Relaxed structures from a DFT study of Sn on Zn's site at the threading mixed (a+c) dislocation in ZnO (P63mc)

They can include metastable forms and reference structures, such as a clean host or a free molecule. Learned potentials proposed many of the starting structures, and made any amorphous part.

The defect in the dipole's cell (O336SnZn335), relaxed in r2SCAN:
672
Lattice="19.4025 -19.5811 2.2742 19.1206 19.5811 -3.3933 0 0 10.4225" pbc="T T T"
O 21.906 9.298 -1.953
O 17.141 12.08 -1.968
O 23.569 12.123 -1.978
O 20.371 12.096 -1.906
O 15.848 14.95 -1.9
Zn 28.365 7.482 -1.772
O 19 14.9 -1.796
O 22.183 14.921 -1.8
Zn 13.849 10.177 -1.594
Zn 26.737 10.246 -1.61
O 17.703 17.734 -1.571
O 20.904 17.722 -1.581
Zn 15.421 7.31 -1.487
Zn 26.885 4.743 -1.379
Zn 25.159 7.484 -1.428
Zn 17.036 10.19 -1.393
Zn 23.524 10.258 -1.38
Zn 15.493 13.053 -1.422
Zn 25.195 13.057 -1.393
Zn 18.697 7.407 -1.297
Zn 21.952 7.455 -1.276
Zn 20.289 10.221 -1.311
Zn 18.742 13.01 -1.271
Zn 21.979 13.038 -1.265
Zn 23.727 4.687 -1.156
Zn 28.881 2.094 -1.064
Zn 20.508 4.662 -1.106
Zn 17.411 15.83 -1.107
Zn 20.59 15.831 -1.091
Zn 35.754 0.908 -0.96
Zn 32.53 1.265 -0.958
Zn 22.534 1.905 -0.853
Zn 25.717 1.939 -0.938
Zn 19.316 18.633 -0.861
Zn 30.622 -0.545 -0.803
Zn 19.341 1.899 -0.828
O 32.908 4.761 -0.672
Zn 24.469 -0.877 -0.56
Zn 27.591 -0.777 -0.589
O 8.456 1.945 -0.506
O 11.651 1.889 -0.526
Zn 34.59 3.74 -0.435
O 7.223 4.711 -0.277
Zn 26.466 -3.651 -0.231
Zn 13.004 0.556 -0.213
Zn 29.612 -3.436 -0.139
O 10.552 4.627 -0.113
O 9.03 7.48 -0.071
Zn 3.659 0.921 0.045
Zn 6.854 0.934 0.024
Zn 10.029 0.877 0.008
O 29.873 4.77 0.013
Zn 28.387 -6.428 0.118
O 32.377 -4.801 0.138
Zn 17.016 -3.751 0.145
O 10.694 10.317 0.082
O 12.304 7.382 0.194
O 28.266 7.532 0.193
Zn 5.59 3.738 0.256
Zn 8.834 3.716 0.318
Zn 31.572 3.989 0.421
O 13.953 4.402 0.365
Zn 7.363 6.545 0.445
O 13.876 10.277 0.4
O 26.665 10.295 0.359
Zn 12.122 3.57 0.527
O 15.473 7.345 0.511
O 25.118 7.488 0.54
Zn 31.708 -6.554 0.624
O 12.342 -4.738 0.642
O 26.85 4.711 0.587
Zn 10.59 6.467 0.622
Zn 29.939 6.628 0.614
O 17.06 10.222 0.596
O 23.486 10.285 0.594
O 15.512 13.101 0.579
O 25.129 13.116 0.58
Zn 15.576 -6.588 0.685
O 33.895 -1.736 0.719
O 18.718 7.402 0.689
O 21.947 7.447 0.7
O 20.284 10.242 0.669
O 18.732 13.054 0.715
O 21.941 13.084 0.713
O 10.744 -7.5 0.805
O 17.244 4.543 0.784
O 23.734 4.649 0.818
Zn 12.221 9.272 0.834
Zn 28.336 9.38 0.816
O 28.963 1.969 0.91
O 20.524 4.621 0.878
O 17.314 15.884 0.874
O 20.523 15.886 0.889
Zn 14.043 -3.936 1.048
Zn 33.655 -3.669 1.043
O 35.773 1.003 1.024
O 32.581 1.323 1.013
O 25.773 1.859 1.044
Zn 13.82 6.319 0.96
Zn 13.828 12.163 1.047
O 30.628 -0.578 1.149
O 22.567 1.847 1.13
Zn 28.489 3.843 1.142
Zn 26.775 6.598 1.077
Zn 15.415 9.242 1.115
Zn 25.127 9.352 1.133
O 19.259 18.691 1.116
O 7.598 -7.474 1.193
Zn 12.423 -6.6 1.224
O 9.304 -4.695 1.218
O 16.157 1.717 1.185
O 19.363 1.828 1.157
Zn 17.085 12.092 1.242
Zn 17.081 6.461 1.271
Zn 23.581 6.54 1.319
Zn 18.666 9.29 1.272
Zn 21.915 9.324 1.284
Zn 20.349 12.099 1.324
Zn 23.574 12.129 1.262
Zn 15.632 14.922 1.329
Zn 10.821 -9.352 1.403
O 24.519 -0.952 1.419
O 27.682 -0.913 1.379
Zn 35.548 -0.912 1.45
Zn 15.575 3.621 1.364
Zn 20.348 6.52 1.38
Zn 18.921 14.877 1.448
Zn 22.147 14.903 1.44
O 6.222 -4.64 1.482
O 11.329 -1.953 1.52
O 21.32 -0.962 1.474
Zn 25.362 3.746 1.457
O 34.525 3.868 1.521
O 14.915 -1.378 1.554
O 18.106 -1.023 1.552
Zn 32.5 -0.667 1.571
Zn 18.896 3.721 1.555
Zn 22.155 3.736 1.568
Zn 9.257 -6.58 1.71
O 8.174 -1.824 1.666
O 12.961 0.586 1.741
Zn 27.442 1.017 1.742
Zn 17.666 17.673 1.66
Zn 20.871 17.682 1.652
Zn 10.951 -3.843 1.77
O 20.116 -3.763 1.848
O 23.328 -3.751 1.751
O 26.584 -3.741 1.755
O 29.945 -3.662 1.826
O 4.982 -1.831 1.767
Zn 24.197 0.956 1.827
Zn 30.695 1.483 1.75
Zn 34.225 1.952 1.817
Zn 17.813 0.902 1.923
Zn 20.985 0.944 1.882
O 20.137 -14.892 2.048
O 23.359 -14.88 1.969
O 21.897 -6.552 2.019
O 25.143 -6.54 1.979
O 3.684 0.967 2.026
O 6.884 0.987 2.002
O 10.048 0.955 1.979
O 21.899 -12.117 2.12
O 25.148 -12.094 2.089
O 23.567 -9.328 2.097
O 26.833 -9.299 2.144
O 28.427 -6.496 2.103
O 16.955 -3.887 2.105
Zn 7.839 -3.714 2.1
Zn 26.138 -1.835 2.145
Zn 29.379 -1.724 2.069
Zn 14.845 0.629 2.108
O 20.337 -9.349 2.21
O 18.687 -6.599 2.222
Zn 4.663 -3.719 2.25
Zn 22.942 -1.851 2.179
O 5.615 3.787 2.24
O 16.975 -14.842 2.257
O 18.688 -12.101 2.296
Zn 19.75 -1.862 2.26
Zn 13.046 -1.461 2.342
O 31.384 3.673 2.263
O 8.878 3.785 2.308
Zn 19.856 -18.689 2.365
Zn 16.575 -1.978 2.371
Zn 9.832 -0.971 2.353
Zn 6.601 -0.916 2.443
O 7.389 6.586 2.428
O 17.111 -9.339 2.488
Zn 21.75 -4.65 2.507
Zn 24.964 -4.629 2.456
Zn 28.27 -4.548 2.495
Zn 3.39 -0.929 2.499
O 12.206 3.677 2.53
Zn 21.771 -15.875 2.559
O 15.484 -12.086 2.631
O 15.485 -6.552 2.65
O 31.676 -6.392 2.595
Zn 33.056 4.639 2.587
O 10.635 6.509 2.609
O 29.856 6.528 2.58
Zn 18.584 -15.901 2.682
Zn 23.537 -13.053 2.687
Zn 25.199 -10.229 2.736
Zn 23.535 -7.441 2.662
Zn 26.775 -7.395 2.699
Zn 18.62 -4.701 2.7
Zn 11.731 1.742 2.694
Zn 5.291 1.891 2.72
Zn 8.495 1.879 2.727
Zn 20.324 -13.077 2.785
Zn 21.98 -10.266 2.775
Zn 20.346 -7.476 2.789
Zn 2.088 1.862 2.753
O 12.266 9.287 2.829
O 28.262 9.317 2.782
Zn 28.432 -10.226 2.85
O 13.918 -9.314 2.909
O 13.842 -3.667 2.9
Zn 7.24 4.684 2.949
Zn 17.15 -13.051 3.036
Zn 18.779 -10.262 2.968
Zn 29.991 -7.367 2.97
Zn 31.645 -4.433 2.983
O 33.473 -3.577 3.001
O 13.874 6.325 2.962
O 26.698 6.522 3.045
O 13.842 12.205 3.05
O 12.313 -12.056 3.108
Zn 17.161 -7.476 3.09
O 28.358 3.704 3.11
Zn 10.533 4.584 3.099
Zn 9.005 7.481 3.149
O 15.44 9.247 3.108
O 25.082 9.316 3.102
O 12.332 -6.51 3.192
Zn 15.498 -4.665 3.198
O 17.1 12.11 3.237
O 23.559 12.127 3.234
Zn 15.592 -10.253 3.318
Zn 30.048 4.696 3.256
O 17.108 6.431 3.259
O 23.536 6.486 3.293
O 18.675 9.279 3.256
O 21.899 9.302 3.259
Zn 10.647 10.335 3.303
O 20.351 12.107 3.305
O 15.602 14.993 3.324
O 10.734 -9.285 3.37
O 35.487 -0.855 3.424
O 15.638 3.546 3.37
O 25.282 3.662 3.428
O 20.338 6.48 3.359
Zn 12.237 7.376 3.402
Zn 28.364 7.48 3.439
O 18.909 14.916 3.43
O 22.147 14.927 3.417
Zn 13.991 -13 3.475
O 32.428 -0.613 3.536
O 18.898 3.657 3.543
O 22.115 3.665 3.548
Zn 13.837 4.402 3.546
Zn 14.003 -7.473 3.557
Zn 26.735 10.246 3.601
Zn 13.811 10.281 3.592
O 17.66 17.727 3.641
O 20.881 17.719 3.633
O 9.166 -6.504 3.678
O 10.806 -3.705 3.733
O 27.344 0.923 3.724
O 30.607 1.335 3.719
Zn 15.409 7.348 3.721
Zn 12.409 -10.221 3.771
O 24.123 0.869 3.806
O 34.221 2.077 3.793
Zn 26.885 4.739 3.83
Zn 25.157 7.483 3.782
Zn 17.025 10.211 3.816
Zn 23.52 10.259 3.831
Zn 15.467 13.07 3.814
Zn 25.19 13.057 3.818
Zn 12.511 -4.679 3.892
Zn 33.842 -1.834 3.932
O 17.769 0.83 3.899
O 20.933 0.866 3.86
Zn 18.693 7.416 3.914
Zn 21.951 7.456 3.934
Zn 20.283 10.228 3.9
Zn 18.721 13.014 3.945
Zn 21.968 13.04 3.948
O 29.282 -1.851 4.038
Zn 17.205 4.6 3.992
Zn 10.842 -7.454 4.052
O 7.741 -3.632 4.072
O 26.086 -1.919 4.119
O 14.765 0.576 4.067
Zn 28.881 2.09 4.149
Zn 20.509 4.664 4.104
Zn 23.73 4.682 4.052
Zn 17.266 15.826 4.065
Zn 20.535 15.828 4.113
O 4.589 -3.654 4.226
O 19.694 -1.938 4.237
O 22.886 -1.924 4.155
Zn 32.531 1.274 4.248
O 19.874 -18.629 4.347
O 16.574 -2.106 4.346
O 12.956 -1.322 4.304
O 9.737 -0.878 4.339
Zn 35.752 0.913 4.256
Zn 25.732 1.919 4.267
Zn 19.282 18.622 4.348
Zn 7.638 -7.459 4.439
O 24.915 -4.679 4.434
O 6.523 -0.842 4.423
Zn 30.642 -0.544 4.424
Zn 16.142 1.853 4.395
Zn 19.343 1.901 4.382
Zn 22.541 1.9 4.357
O 21.78 -15.826 4.539
Zn 9.334 -4.723 4.467
O 21.68 -4.699 4.479
O 28.222 -4.621 4.477
O 3.326 -0.868 4.478
O 32.911 4.766 4.54
O 23.504 -7.456 4.639
Zn 27.658 -0.833 4.593
O 18.573 -15.833 4.657
O 23.54 -13.017 4.664
O 21.954 -10.251 4.748
O 25.206 -10.213 4.716
O 26.786 -7.409 4.688
O 18.517 -4.764 4.666
Zn 6.21 -4.659 4.726
Zn 21.303 -0.892 4.702
Zn 24.495 -0.889 4.653
O 2.036 1.914 4.73
O 5.245 1.945 4.698
O 8.457 1.946 4.706
O 11.651 1.889 4.686
O 20.303 -13.039 4.759
O 28.472 -10.202 4.84
O 20.281 -7.492 4.758
Zn 11.247 -2.078 4.763
Zn 14.884 -1.302 4.787
Zn 18.092 -0.914 4.775
Zn 34.591 3.746 4.778
O 18.724 -10.254 4.936
Zn 8.135 -1.877 4.899
O 7.225 4.714 4.935
O 17.098 -13.008 5.001
O 30.075 -7.344 4.974
Zn 23.304 -3.686 4.975
Zn 26.542 -3.673 4.966
Zn 4.949 -1.868 5
Zn 13.005 0.556 4.997
Zn 18.294 -17.732 5.112
O 17.066 -7.516 5.056
O 31.668 -4.394 5.05
Zn 20.117 -3.683 5.08
Zn 29.789 -3.532 5.079
O 10.552 4.629 5.098
O 9.034 7.49 5.141
Zn 23.399 -14.908 5.203
Zn 25.122 -6.482 5.212
O 15.337 -4.778 5.151
Zn 6.855 0.934 5.236
Zn 10.03 0.877 5.219
O 29.873 4.779 5.219
Zn 20.203 -14.928 5.288
Zn 25.156 -12.091 5.32
O 15.507 -10.276 5.283
Zn 23.576 -9.297 5.331
Zn 21.904 -6.496 5.255
Zn 28.363 -6.4 5.347
Zn 3.661 0.922 5.258
O 10.707 10.342 5.302
O 13.892 -13.051 5.439
Zn 21.937 -12.118 5.358
Zn 26.813 -9.267 5.368
Zn 17.019 -3.751 5.356
O 12.304 7.39 5.404
O 28.266 7.536 5.404
Zn 17.072 -14.899 5.502
Zn 18.758 -12.116 5.54
Zn 20.376 -9.323 5.451
O 13.893 -7.524 5.521
Zn 18.727 -6.544 5.466
Zn 5.592 3.739 5.467
Zn 8.835 3.717 5.529
Zn 31.571 3.995 5.628
O 13.951 4.405 5.575
O 13.872 10.298 5.585
O 26.664 10.296 5.569
O 12.318 -10.272 5.735
Zn 17.181 -9.35 5.732
Zn 31.607 -6.281 5.692
Zn 12.122 3.571 5.737
Zn 7.367 6.549 5.655
O 15.468 7.354 5.717
O 25.115 7.493 5.75
O 26.844 4.723 5.795
Zn 10.592 6.47 5.831
Zn 29.94 6.634 5.824
O 17.058 10.227 5.803
O 23.484 10.287 5.804
O 15.526 13.11 5.802
O 25.129 13.116 5.791
Zn 15.575 -12.136 5.877
Zn 15.576 -6.587 5.896
O 12.34 -4.738 5.853
O 33.819 -1.746 5.935
O 18.715 7.405 5.898
O 21.943 7.451 5.909
O 20.281 10.245 5.878
O 18.733 13.056 5.927
O 21.941 13.084 5.924
O 10.742 -7.5 6.016
O 17.24 4.547 5.992
O 23.726 4.658 6.025
Zn 12.232 9.278 6.043
Zn 28.336 9.383 6.027
O 17.304 15.892 6.049
Zn 33.297 -3.662 6.06
O 28.951 1.994 6.121
O 20.52 4.625 6.087
O 20.52 15.888 6.093
Zn 14.005 -9.363 6.154
O 35.76 0.989 6.24
O 32.573 1.341 6.221
O 25.751 1.88 6.247
Zn 13.821 6.323 6.168
Zn 14.043 -3.936 6.258
O 22.558 1.853 6.339
Zn 26.773 6.608 6.288
Zn 15.408 9.253 6.315
Zn 25.125 9.356 6.344
Zn 13.848 12.165 6.259
O 19.257 18.689 6.326
Zn 12.418 -12.118 6.354
O 7.593 -7.473 6.404
Zn 12.422 -6.601 6.435
O 9.298 -4.695 6.43
O 30.588 -0.525 6.374
O 16.154 1.719 6.395
O 19.358 1.831 6.366
Zn 28.486 3.865 6.353
Zn 17.076 6.466 6.479
Zn 23.577 6.547 6.53
Zn 18.663 9.292 6.484
Zn 21.912 9.327 6.495
Zn 17.094 12.091 6.469
Zn 20.349 12.101 6.538
Zn 23.574 12.13 6.474
Zn 15.644 14.932 6.546
Zn 10.819 -9.353 6.614
O 24.496 -0.943 6.629
O 27.617 -0.858 6.556
Zn 35.49 -0.933 6.643
Zn 15.574 3.623 6.575
Zn 20.345 6.523 6.59
Zn 18.909 14.887 6.644
Zn 22.142 14.906 6.646
O 6.207 -4.639 6.696
O 11.326 -1.955 6.731
O 21.309 -0.96 6.684
Zn 25.354 3.761 6.665
O 34.525 3.869 6.735
O 14.914 -1.377 6.765
O 18.102 -1.021 6.762
Zn 32.461 -0.641 6.786
Zn 18.891 3.724 6.764
Zn 22.15 3.74 6.778
Zn 9.254 -6.581 6.921
O 8.168 -1.826 6.878
Zn 27.417 1.051 6.943
Zn 17.666 17.665 6.865
Zn 20.869 17.681 6.859
Zn 10.947 -3.844 6.981
O 23.3 -3.75 6.957
O 26.515 -3.737 6.952
O 29.661 -3.538 6.984
O 4.969 -1.833 6.979
O 12.959 0.584 6.951
Zn 24.188 0.962 7.035
Zn 30.683 1.517 6.965
Zn 34.221 1.953 7.027
O 18.239 -17.669 7.088
O 20.106 -3.762 7.057
Zn 17.81 0.903 7.133
Zn 20.979 0.946 7.091
O 23.36 -14.879 7.18
O 21.895 -6.554 7.231
O 25.139 -6.545 7.194
O 3.678 0.962 7.238
O 6.879 0.984 7.214
O 10.045 0.952 7.19
O 20.139 -14.892 7.26
O 21.9 -12.118 7.331
O 25.15 -12.093 7.301
O 23.568 -9.331 7.307
O 28.424 -6.473 7.341
O 16.951 -3.886 7.315
Zn 7.83 -3.716 7.311
Zn 26.117 -1.831 7.344
Zn 29.287 -1.663 7.257
Zn 14.844 0.63 7.319
O 20.337 -9.35 7.421
O 26.837 -9.297 7.353
O 18.686 -6.6 7.433
Zn 22.928 -1.852 7.387
O 16.976 -14.84 7.467
O 18.689 -12.101 7.506
Zn 4.641 -3.721 7.46
Zn 19.744 -1.862 7.471
O 31.378 3.677 7.471
O 5.612 3.783 7.451
O 8.875 3.781 7.518
Zn 19.857 -18.688 7.579
Zn 16.572 -1.977 7.582
Zn 13.044 -1.461 7.553
Zn 9.828 -0.974 7.564
O 7.387 6.583 7.638
O 17.112 -9.339 7.699
Zn 21.734 -4.653 7.719
Zn 24.925 -4.635 7.663
Zn 28.188 -4.522 7.736
Zn 3.372 -0.934 7.709
Zn 6.592 -0.919 7.654
O 12.204 3.672 7.74
Zn 21.772 -15.874 7.771
O 15.485 -12.084 7.842
O 31.729 -6.252 7.777
Zn 33.053 4.638 7.798
O 10.63 6.498 7.818
O 29.856 6.531 7.791
Zn 18.585 -15.899 7.894
Zn 23.539 -13.052 7.898
Zn 25.203 -10.228 7.946
Zn 23.53 -7.446 7.876
Zn 26.775 -7.397 7.912
O 15.485 -6.552 7.861
Zn 18.614 -4.702 7.912
Zn 11.728 1.738 7.905
Zn 5.285 1.887 7.93
Zn 8.491 1.875 7.938
Zn 20.325 -13.077 7.997
Zn 21.981 -10.267 7.986
Zn 20.344 -7.478 8.001
Zn 2.079 1.856 7.963
O 12.272 9.259 8.038
O 28.264 9.318 7.993
Zn 28.441 -10.214 8.059
O 13.919 -9.312 8.119
Zn 30.027 -7.336 8.141
O 13.841 -3.667 8.11
O 33.432 -3.606 8.133
Zn 17.151 -13.049 8.247
Zn 18.779 -10.262 8.18
Zn 7.238 4.681 8.159
O 13.875 6.31 8.172
O 13.957 12.042 8.239
O 12.314 -12.052 8.319
Zn 17.16 -7.476 8.301
O 28.359 3.711 8.323
Zn 10.53 4.576 8.31
O 26.7 6.525 8.256
O 15.479 9.191 8.309
O 25.086 9.316 8.313
O 12.332 -6.509 8.403
Zn 15.496 -4.665 8.409
Zn 9.003 7.474 8.359
Zn 15.593 -10.252 8.53
Zn 30.049 4.701 8.472
O 17.121 6.411 8.468
O 23.537 6.489 8.503
O 18.69 9.265 8.466
Zn 10.651 10.313 8.507
O 10.734 -9.283 8.581
O 35.486 -0.864 8.624
O 15.638 3.54 8.582
O 25.279 3.675 8.638
O 20.343 6.476 8.57
Zn 12.234 7.352 8.614
Zn 13.992 -12.995 8.687
Sn 31.58 -4.345 8.717
Zn 14.003 -7.472 8.769
O 32.419 -0.633 8.754
O 18.902 3.652 8.753
O 22.115 3.668 8.759
Zn 13.834 4.389 8.757
O 9.167 -6.504 8.888
O 10.805 -3.706 8.944
O 27.326 0.957 8.932
O 30.613 1.342 8.937
Zn 12.41 -10.218 8.982
O 24.117 0.88 9.018
O 34.219 2.067 9.004
Zn 12.511 -4.678 9.103
O 17.767 0.829 9.11
O 20.93 0.867 9.071
Zn 33.854 -1.822 9.152
Zn 17.209 4.587 9.206
Zn 10.842 -7.453 9.263
O 7.741 -3.633 9.282
O 26.057 -1.903 9.328
O 29.186 -1.767 9.265
O 14.764 0.574 9.278
O 4.588 -3.655 9.435
O 19.688 -1.939 9.448
O 22.872 -1.924 9.367
O 12.954 -1.323 9.515
O 9.736 -0.878 9.55
O 19.864 -18.639 9.56
O 24.881 -4.686 9.646
O 16.572 -2.108 9.558
O 6.522 -0.842 9.634
Zn 16.14 1.85 9.608
Zn 7.638 -7.458 9.651
Zn 9.334 -4.723 9.678
O 21.668 -4.703 9.692
O 28.136 -4.615 9.745
O 3.325 -0.868 9.688
O 21.777 -15.831 9.75
O 18.57 -15.84 9.869
O 23.538 -13.02 9.876
O 25.205 -10.216 9.927
O 23.504 -7.46 9.852
O 26.792 -7.418 9.899
O 18.513 -4.766 9.878
Zn 6.208 -4.658 9.935
Zn 21.292 -0.89 9.916
O 2.035 1.913 9.94
O 5.245 1.944 9.908
O 20.302 -13.042 9.97
O 21.953 -10.253 9.96
O 28.472 -10.209 10.048
O 20.28 -7.495 9.969
Zn 11.246 -2.078 9.974
Zn 14.881 -1.304 9.998
Zn 18.087 -0.914 9.987
O 18.724 -10.256 10.148
O 30.119 -7.361 10.147
Zn 8.134 -1.877 10.109
O 17.098 -13.009 10.213
Zn 23.281 -3.684 10.192
Zn 4.947 -1.869 10.209
Zn 18.283 -17.74 10.32
O 17.065 -7.517 10.267
Zn 20.109 -3.682 10.293
Zn 23.397 -14.911 10.414
Zn 25.127 -6.488 10.42
O 15.335 -4.779 10.362
Zn 20.2 -14.932 10.499
Zn 25.155 -12.094 10.531
O 15.507 -10.277 10.495
Zn 23.576 -9.301 10.543
Zn 21.905 -6.499 10.466
Zn 21.936 -12.121 10.569
Zn 26.813 -9.274 10.582
Zn 17.073 -14.899 10.714
O 13.891 -13.051 10.65
Zn 20.376 -9.325 10.663
O 13.893 -7.525 10.733
Zn 18.727 -6.545 10.678
Zn 18.758 -12.117 10.751
O 12.319 -10.272 10.947
Zn 17.181 -9.351 10.944
Zn 15.575 -12.137 11.088
Zn 14.006 -9.363 11.366
Zn 12.419 -12.117 11.566
O 18.237 -17.671 12.297
